Simulation summary

| Crystal | Symmetry | System | Method | Remark | Result |
|---|---|---|---|---|---|
| PtRhW6 | P4/mmm, tetragonal | - | r²SCAN | - | unit-cell parameter a 3.961 Å; unit cell dimension c 7.924 Å; mass density 18.71 g/cm^3; ⟨d_NN⟩ 2.794 Å; d_min(Pt–first shell) 2.801 Å; longest Pt–X distance (X = first-shell neighbor) 2.811 Å |
| W2CoPt | Pmmm | - | PBEsol | - | minimum optical phonon frequency ω_min at the Γ point (imaginary modes negative) 97.83 cm^-1 |
| Sc2Bi2TeSe | P4mm | +1% biaxial strain in the (100) plane | r²SCAN+rVV10 | - | volume per atom 26.1 A^3/atom |
| CrF6Tl | R-3, rhombohedral | biaxially strained by +1.5% in the (0001) plane | PBEsol | - | unit-cell parameter a 5.191 Å; unit cell dimension c 14.05 Å; mass density 5.625 g/cm^3; ⟨d_NN⟩ 1.933 Å; d_min(F–first shell) 1.895 Å; longest F–X distance (X = first-shell neighbor) 1.895 Å |
| LiTlBr2Cl2 | Cm | - | HSE06+D3 | - | unit-cell parameter a 13.88 Å; unit cell dimension b 3.981 Å; unit cell dimension c 6.547 Å; mass density 4.544 g/cm^3; ⟨d_NN⟩ 2.552 Å; β angle of the conventional unit cell 116.7 degrees |
| Cu2HgPbSe2Te2 | C2, monoclinic | uniaxial [001] strain of -3% | r²SCAN | - | longest Te–X distance (X = first-shell neighbor) 2.916 Å; average Poisson strain 1.230 % |
| Au3Mo | R-3m, rhombohedral | - | r²SCAN+rVV10 | doubtful | density of electronic states g(E) within roughly 0.2 eV on either side of the Fermi level 0.635 states/eV per atom |
| Al2Mo | P6_422, hexagonal | - | r²SCAN+SOC | - | density of electronic states g(E) within roughly 0.2 eV on either side of the Fermi level 0.712 states/eV per atom |
| Cd3S3TeZn | P3m1, trigonal | uniaxial [11-20] strain of +1% | Stillinger-Weber (force field) | - | total energy per atom referenced to zero strain 0.724 meV per atom; uniaxial stress σ (positive in tension) 0.887 GPa |
| Ca2MoO5 | C2, monoclinic | biaxially strained by -0.75% in the (001) plane | SevenNet-0 (machine-learned potential) | - | volume per atom 15.4 A^3/atom |
| C10H10F6IN2P | C2/m, monoclinic | biaxially strained by -1% in the (100) plane | rVV10 | doubtful | electron effective mass m* 2.62 m_e |
| CrWZr10 | P-1, triclinic | - | PBEsol | - | bulk modulus K 104 GPa |
| Ag2BRh4Sc2 | I4/mmm, tetragonal | - | LDA | - | density of electronic states g(E) within roughly 0.2 eV on either side of the Fermi level 0.319 states/eV per atom |
| C4Ge3Si | P-6m2, hexagonal | uniaxial [11-20] strain of +1% | HLE16 | - | electron effective mass m* 0.54 m_e |
| Cu2O5Sr2 | Pbam, orthorhombic | uniaxial [001] strain of -1% | r²SCAN+D3(BJ) | - | density of electronic states g(E) within roughly 0.4 eV on either side of the Fermi level 0.400 states/eV per atom; total energy per atom referenced to zero strain 0.603 meV per atom; uniaxial stress σ (positive in tension) -1.746 GPa |
| LaPb | Pm-3m, cubic | - | PBEsol | - | E_f -0.54 eV atom⁻¹ |
| Cu2Rh3 | R-3m, rhombohedral | - | MACE-MPA-0 (machine-learned potential) | - | minimum optical phonon frequency ω_min at the Γ point (imaginary modes negative) 73.19 cm^-1 |
| CH7N7O4 | Pc, monoclinic | 2 GPa | HSE06+D3(BJ) | - | computed E_g (direct) 3.731 eV |
| CHf2Sb | P6_3/mmc, hexagonal | - | r²SCAN | - | density of electronic states g(E) within roughly 0.2 eV on either side of the Fermi level 0.442 states/eV per atom |
| CuPtNi2Al2 | Amm2 | - | MACE-MPA-0 (machine-learned potential) | - | E_f -0.51 eV atom⁻¹ |
| As3Be4Cs | P4/mmm, tetragonal | uniaxial [001] strain of +1.5% | PBEsol | - | computed electronic band gap 0.37 eV |
| CoFe3Mn | I4mm, tetragonal | - | PBEsol | - | net magnetization 2.05 μB/atom |
| O9Si4Sr | P-6c2, hexagonal | keeping the BaSi4O9 lattice | SevenNet-l3i5 (machine-learned potential) | - | bulk modulus K 117 GPa |
| Ca3Ga2O6 | I4/mmm, tetragonal | - | LDA | - | computed electronic band gap 1.56 eV |